Simulation summary

- low-density amorphous InGaZnO4 (5.24 g/cm³), Ga atom (bonded to 4 O at 1.79 to 1.91 Å), defect-free, melt-quenched sample 7: HSE06 on r²SCAN geometries (remark: such values missed their lab check; a learned potential made the glass) ⁷¹Ga quadrupolar coupling constant C_Q -24.9 MHz